First-principles data

Ag2O3 in Fdd2, (010) surface, 6.5 Å film / PBE+D3 / calculated direct band gap 0.279 eV
Y2O2Te in I4/mmm, neutral O vacancy, 25-atom cell, from the pure elements / MACE-MPA-0 (machine-learned potential) / formation energy 6.24 eV
ZnSiO3 (zinc metasilicate) in C2/m, (001) face, 11.0 Å film / DFT (PBEsol) / surface energy per unit area 0.76 J/m²
Al2GaB3N3P3 in P31m, neutral Vac(P), 36-atom cell / PBE+D3(BJ) / net spin magnetization integrated over the cell 0.967 μ_B / largest on-site spin moment 0.090 μ_B
Pb4TeS3 in Pm-3m / DFT-LDA (remark: doubtful: the cell and its end members may not have kept one structure) / alloy formation enthalpy from the Fm-3m parent compounds PbS and PbTe 73.90 meV/atom
Ti2TaWN2 in P4mm / PET-MAD-S 1.6 (machine-learned potential) / C44 105.2 GPa
Ge2SeS in Pmc21, 2D sheet, 2 layers / rev-vdW-DF2 (remark: doubtful) / CBM depth below vacuum 3.64 eV
TaSnS2Se2 in Pm / DFT-LDA / density of states within about 0.2 eV of the Fermi energy 0.396 states/eV per atom
Si3P4 in I-43d, neutral Vac(P), 28-atom cell / DFT (PBE) (remark: doubtful: the average over energy may be far from the value at the Fermi level itself, and can even change the other way) / density of states within about 0.4 eV of the Fermi energy 0.303 states/eV per atom
In4Sb3N in P-43m / MACE-MPA-0 (machine-learned potential) / atomic volume 29.7 Å³ per atom
La4S3Te3 in Cm, Sb substituting for Te (site 3 of 3), 1 in 9 / PBE+D3(BJ) / net spin magnetization integrated over the cell 1 μ_B / largest on-site spin moment 0.246 μ_B
rhombohedral antimony(0001) surface, 11.0 Å film / DFT (PBEsol) / WF 4.45 eV; vs observed: Sb (R-3m): work function 4.56 eV (mean of literature values, surface cleanliness less certain)
GeSi2O6 in C2, N substituting for O (site 2 of 3), 16.7% N / DFT (PBE) / net spin magnetization integrated over the cell 1 μ_B / largest on-site spin moment 0.543 μ_B
MgZnSnSe4 in Aem2 / PET-MAD-S 1.6 (machine-learned potential) / E_form -0.82 eV/atom
TiO2 (titanium dioxide) in C2, N(O) (site 3 of 5), 1 in 16 / revTPSS / net spin magnetization integrated over the cell 1 μ_B / largest on-site spin moment 0.541 μ_B
Li4RhH4(001) surface in I4/m, 4.0 Å film / r2SCAN meta-GGA (remark: doubtful: it includes the strain energy of another functional's geometry) / surface energy per unit area 0.67 J/m²
Nb4SiTe4 in Pbam, 2D sheet, 2 layers / optB88-vdW / WF 4.98 eV
SnGeO4 in P-421m, (001) surface, 18.3 Å film / AM05 / WF 5.64 eV
zinc aluminate spinel / DFT-LDA / E_form -2.99 eV/atom; vs observed: formation enthalpy -2071 kJ/mol (298 K)
RuNiGe2 in P21 / DFT (PBEsol) / E_form -0.33 eV/atom
Hf2SSe3 in C2/m / PET-OMat-S+D3(BJ) (machine-learned potential) / bulk modulus 39 GPa
As4S3Se3 in Cm, 2D sheet, 3 layers / PBE+D3(BJ) (remark: doubtful) / CBM depth below vacuum 4.21 eV
CsKHI in P4mm, Se(I), 1 in 8 / optB88-vdW / calculated widest DOS gap near the Fermi level E_F 3.322 eV / calculated HOMO-LUMO gap 0.000 eV
PdAu in R-3m, neutral Pd(Au), 32-atom cell, Pd-rich / rVV10 (remark: doubtful: it includes the strain energy of another functional's geometry) / formation energy -0.06 eV